| formula | space group | system | functional | remark | volume per atom [A^3/atom] |
|---|---|---|---|---|---|
| TiCu$_7$ | P-6m2 | - | r²SCAN | - | 12.1 |
| Ba$_4$In | I4/m | - | PET-OMAD-S (machine-learned potential) | - | 49.6 |
| TiNbSb | P4/nmm | - | PET-OMat-S (machine-learned potential) | - | 18.9 |
| Hf$_2$PtSi$_2$ | Immm | - | GGA-PBEsol | - | 16.2 |
| Ti$_2$ReIr$_2$CoAl$_2$ | P-4m2 | - | HSE | doubtful | 13.9 |
| Rb$_2$Al$_2$PbSn | P4mm | - | MACE-MPA-0 (machine-learned potential) | - | 33.7 |
| ZnCd$_4$S$_4$Se | P1 | uniaxial strain ε = -1.5% along [010] | PET-OMAD-S (machine-learned potential) | - | 24.0 |
| LiAu$_4$Sn | F-43m | - | PET-OMat-S (machine-learned potential) | - | 20.3 |